Simulation summary

formula, space group, theory, mean distance from the V site to its 4 nearest neighbours [Å]
MnVS3 (manganese vanadium sulfide), "C2/m, #12", rev-vdW-DF2, 2.210
C5Si5SnV, "Cm, #8", PBEsol, 2.256